Calculated properties

- WMoRu₅Ir (Amm2): LDA density of states within about 0.2 eV of the Fermi level 0.860 states/eV per atom
- NiHf2 (Fm-3m): PW91 density of states within about 0.2 eV of the Fermi level 1.473 states/eV per atom, mean Fermi velocity 2.925 10⁵ m/s
- ordered PdGe₀.₅Si₀.₅ (Pmc2₁), -1.5% (001) biaxial strain: rev-vdW-DF2 density of states within about 0.2 eV of the Fermi level 0.240 states/eV per atom
- Pb2TiNbO6 (P4/mmm), -2.25% biaxial strain in the (001) plane: RPBE density of states within about 0.2 eV of the Fermi level 0.246 states/eV per atom
- WC-type niobium nitride: GGA-PBE density of states within about 0.2 eV of the Fermi level 0.114 states/eV per atom, energy relative to the I41md structure -29.10 meV/atom
- Cu2GaAl2 (P3m1): r²SCAN density of states within about 0.2 eV of the Fermi level 0.270 states/eV per atom
- Y4IrCuZn2 (R-3m): optB88-vdW density of states within about 0.2 eV of the Fermi level 0.568 states/eV per atom
- ordered Zr₀.₂₅Ti₀.₇₅Si (Pm), [100], [010] shear strain component = +5.4%: GGA-PBE density of states within about 0.2 eV of the Fermi level 0.326 states/eV per atom, energy relative to the unstrained cell 12.39 meV/atom, shear stress 4.639 GPa
- rock-salt vanadium nitride, with the lattice vectors of TiN: GGA-PBEsol density of states within about 0.2 eV of the Fermi level 0.939 states/eV per atom, mean Fermi velocity 4.063 10⁵ m/s, largest spin moment on one atom 0.000 μB
- CuZn3O4 (P3m1), on the lattice of CdZn3O4: GGA-PBE density of states within about 0.2 eV of the Fermi level 0.458 states/eV per atom, spin polarisation near the Fermi level -45.77 %, largest spin moment on one atom 0.330 μB
- body-centered cubic aluminum: r²SCAN density of states within about 0.2 eV of the Fermi level 0.389 states/eV per atom, energy relative to the fcc structure 115.7 meV/atom
- Sr₂ZrNbO₆ (P4/mmm): GGA-PBEsol density of states within about 0.2 eV of the Fermi level 0.206 states/eV per atom
- ScNbB4 (P6/mmm): LAK density of states within about 0.2 eV of the Fermi level 0.154 states/eV per atom
- La₂Co₂O₃Se₂ (I4/mmm), nonmagnetic calculation: GGA-PBEsol (remark: doubtful) density of states within about 0.2 eV of the Fermi level 0.568 states/eV per atom, energy relative to the ferromagnetic start -24.11 meV per Co atom
- HfRuN2 (P-3m1): LAK density of states within about 0.2 eV of the Fermi level 0.407 states/eV per atom
- ordered Sn₀.₅Ge₀.₅ (Imm2), +1% (001) biaxial strain: PBE+rVV10L density of states within about 0.2 eV of the Fermi level 0.068 states/eV per atom
- WReO6 (P4/mmm), -3.6% biaxial strain in the (001) plane, other dimensions held: GGA-PBE density of states within about 0.2 eV of the Fermi level 0.160 states/eV per atom, energy relative to the unstrained cell 83.77 meV/atom, mean in-plane stress, positive in tension -29.71 GPa
- Nb₂CO₂, isolated sheet: GGA-PBE density of states within about 0.2 eV of the Fermi level 0.203 states/eV per atom
- Sn5Ge3 (P-43m), +2.4% biaxial strain in the (001) plane: LAK density of states within about 0.2 eV of the Fermi level 0.016 states/eV per atom
- W₂Si₃C₅ (R3m), uniaxially strained by -2% along [0001]: GGA-PBE density of states within about 0.2 eV of the Fermi level 0.285 states/eV per atom
- CdCu3O4 (P3m1): AM05 density of states within about 0.2 eV of the Fermi level 1.000 states/eV per atom
- Ag2InTaO5 (P4mm): GGA-PBEsol (remark: doubtful) density of states within about 0.2 eV of the Fermi level 0.063 states/eV per atom
- PbAl₂CGe (P3m1): TPSS density of states within about 0.2 eV of the Fermi level 0.234 states/eV per atom
- Ta3NbSi4 (Pmmm): GGA-PBEsol density of states within about 0.2 eV of the Fermi level 0.562 states/eV per atom